DFT results

- NiBi2 [C2/m, #12], under biaxial strain of -0.8% in the (001) plane: GGA-PBE volume per atom 24 Å³/atom
- ZnSnN2 [P-6m2, #187]: DFT-LDA volume per atom 14 Å³/atom
- ScFe5 [P6/mmm, #191]: GGA-PBE volume per atom 13 Å³/atom
- VMnO4 [Cmmm, #65]: SevenNet-0 (machine-learned potential) volume per atom 11 Å³/atom
- Ge2Y2Te5 [P-3m1, #164]: rVV10 volume per atom 32 Å³/atom
- Ti3W3Ru7 [R3m, #160], under biaxial strain of +2.4% in the (0001) plane: GGA-PBEsol volume per atom 15 Å³/atom
- CsGeI2Br [Pmmm, #47], ε_[100] = -1%, uniaxial: PET-MAD-S 1.6 (machine-learned potential) volume per atom 39 Å³/atom
- Pt2Ni2SiGe3 [Pm, #6], under biaxial strain of +3% in the (010) plane: GGA-PBEsol volume per atom 15 Å³/atom
- ordered Hg0.25Zn0.75Te [P3m1, #156]: r2SCAN meta-GGA volume per atom 30 Å³/atom
- TiNbGe2Si2 [C2], +0.5% uniaxial strain along [100]: PET-MAD-S 1.6 (machine-learned potential) volume per atom 15 Å³/atom
- Ge2Sb2S5 [Cm, #8], ε_[001] = -0.8%, uniaxial: PET-OMAD-S (machine-learned potential) volume per atom 22 Å³/atom
- Ba3Zr2TiO9 [P4/mmm, #123]: r2SCAN meta-GGA volume per atom 14 Å³/atom